Q: What does PET-OMat-S (machine-learned potential) give for Sc2InN3 (space group P-3m1)?
A: The single-crystal elastic constant C44 is 89.78 GPa, the Poisson's ratio (Voigt–Reuss–Hill average) is 0.246, the polycrystalline longitudinal sound velocity is 7.574 km s⁻¹, the transverse wave speed c_T in a polycrystalline solid is 4.395 km s⁻¹ and the Debye temperature Θ_D from the average sound velocity is 633.8 K.

Q: What does GFN1-xTB (tight binding) give for Si3Sn (space group P-4m2)?
A: The single-crystal elastic constant C44 is 38.37 GPa, the Poisson's ratio (Voigt–Reuss–Hill average) is 0.323, the empirical Vickers hardness estimate is 4.869 GPa, the polycrystalline longitudinal sound velocity is 5.939 km s⁻¹, the transverse wave speed c_T in a polycrystalline solid is 3.037 km s⁻¹ and the Debye temperature Θ_D from the average sound velocity is 350.7 K.

Task: estimate the SevenNet-l3i5 (machine-learned potential) result for Li2TaPO6 (space group P4/m).
Answer: single-crystal elastic constant C44 101.5 GPa

Q: What does MACE-MPA-0 (machine-learned potential) give for Ag3Au3Sn2 (space group P-6m2)?
A: The single-crystal elastic constant C44 is 14.68 GPa, the Poisson's ratio (Voigt–Reuss–Hill average) is 0.425, the polycrystalline longitudinal sound velocity is 2.721 km s⁻¹, the transverse wave speed c_T in a polycrystalline solid is 0.984 km s⁻¹ and the Debye temperature Θ_D from the average sound velocity is 123.4 K.